Computed values

At the vdW-DF3-opt2 level, ordered P2Se0.5S0.5 (No. 2) shows a formation energy referenced to the P21/m phases of P2Se and P2S of -1.531 meV atom⁻¹.